Calculated properties

Q: What does r2SCAN give for interstitial C in HfB2 (space group P6/mmm) (most stable site, C next to 2 B)?
A: The shortest C-B distance is 1.39 Å and the distance of C from the nearest ideal B site is 0.90 Å.

Task: estimate the r2SCAN result for carbon trapped by the titanium vacancy in titanium diboride (space group P6/mmm) (C coordination: 3 B, host B off-site).
Answer: shortest C-B distance 1.66 Å, distance of C from the nearest ideal B site (a vacated one) 0.01 Å and distance of C from the nearest vacated Ti site 2.4 Å